Simulation summary

YScAl2O6 (space group R32, No. 155) / DFT-PBE / density 4.692 g/cm3 / average nearest-neighbor distance 1.949 Å / a 5.235 Å / c-axis lattice parameter 12.70 Å / average distance from Y to its 3 nearest neighbors 2.196 Å / average distance from Sc to its 3 nearest neighbors 2.078 Å
ZnCd3O4 (space group Pm-3m) / DFT-PBE / density 7.479 g/cm3 / average nearest-neighbor distance 2.348 Å / a 4.697 Å / average distance from Cd to its 6 nearest neighbors 2.348 Å / average distance from Zn to its 6 nearest neighbors 2.348 Å
MgZn3 (space group P6_3/mmc, No. 194) / DFT-PBE / density 5.617 g/cm3 / average nearest-neighbor distance 2.800 Å / a 5.747 Å / c-axis lattice parameter 4.556 Å / average distance from Mg to its 12 nearest neighbors 2.862 Å / average distance from Zn to its 12 nearest neighbors 2.841 Å
SeS2 (space group C2, No. 5) / PBE+D3(BJ) / density 3.406 g/cm3 / average nearest-neighbor distance 2.145 Å / average distance from Se to its 2 nearest neighbors 2.273 Å / average distance from S to its 2 nearest neighbors 2.177 Å
CsCdIBr2 (space group P4/mmm, No. 123) / DFT-r2SCAN / density 4.779 g/cm3 / average nearest-neighbor distance 3.059 Å / average distance from Br to its 2 nearest neighbors 2.794 Å / average distance from I to its 2 nearest neighbors 2.960 Å
LaYAl2O6 (space group R32, No. 155) / DFT (LDA) / density 6.144 g/cm3 / average nearest-neighbor distance 1.968 Å / a 5.268 Å / c-axis lattice parameter 12.74 Å / average distance from La to its 12 nearest neighbors 2.636 Å / average distance from Y to its 12 nearest neighbors 2.629 Å
CaMg3O4 (space group Pm-3m, No. 221) / DFT-PBE / density 3.359 g/cm3 / average nearest-neighbor distance 2.220 Å / a 4.439 Å / average distance from Ca to its 6 nearest neighbors 2.220 Å / average distance from Mg to its 6 nearest neighbors 2.220 Å
Cs2SnBrCl5 (space group I4mm) / DFT-PBEsol / density 3.748 g/cm3 / average nearest-neighbor distance 2.743 Å / a 7.421 Å / c-axis lattice parameter 10.32 Å / mean nearest-neighbor distance dNN(Cl) 2.454 Å / mean nearest-neighbor distance dNN(Br) 2.607 Å
Hf2ZrSnO8 (space group I-42m, No. 121) / DFT-PBE / density 8.355 g/cm3 / average nearest-neighbor distance 2.045 Å / a 5.103 Å / c-axis lattice parameter 10.61 Å / average distance from Hf to its 4 nearest neighbors 2.063 Å / average distance from Sn to its 4 nearest neighbors 2.001 Å
Ba3CaTi4O12 (space group Im-3m, No. 229) / DFT-PBE / density 5.450 g/cm3 / average nearest-neighbor distance 2.160 Å / a 7.985 Å / average distance from Ba to its 12 nearest neighbors 2.834 Å / average distance from Ca to its 12 nearest neighbors 2.791 Å
InMo (space group Pm-3m) / DFT-PBE / density 9.618 g/cm3 / average nearest-neighbor distance 2.870 Å / average distance from Mo to its 8 nearest neighbors 2.870 Å / average distance from In to its 8 nearest neighbors 2.870 Å
InW3 (space group Fm-3m) / DFT-PBE / density 16.13 g/cm3 / average nearest-neighbor distance 2.814 Å / a 6.499 Å / average distance from W to its 8 nearest neighbors 2.814 Å / average distance from In to its 8 nearest neighbors 2.814 Å